* cubic AlMg3 (Fm-3m): MACE-MPA-0 (machine-learned potential) volume 21.0 Å³ per atom
* Li4CaSb2 (R-3m): GAM (remark: doubtful: it includes the strain energy of another functional's geometry) formation energy -0.37 eV per atom